Computed values

Calculations on SrSb2O4 (C2/m) with r2SCAN+rVV10 yield a hole mass (along b) of 0.81 m_e, a hole mass (at 3° from c) of 2.8 m_e and a hole mass (at 3° from the normal to the bc plane) of 8.6 m_e.